Calculated properties

- F segregated at the Σ5 (210)[001] symmetric tilt grain boundary in fcc Au, replacing Au at the most compressed boundary site, coverage of one solute atom per 0.76 nm²: r2SCAN (remark: this method missed its lab check) energy change on moving the solute from a substitutional site in bulk Au to the segregation site -0.12 eV